First-principles data

formula, method, remark, molar reaction enthalpy at 298 K [kJ mol⁻¹]
gas-phase reaction Si(CH3)3(OCH(CH2N(CH3)2)(CH3)) → CH3N(CH3)CH2C(CH3)O + SiH(CH3)3, ωB97M-V//PBE0-D3(BJ), not checked against measurements, 162.5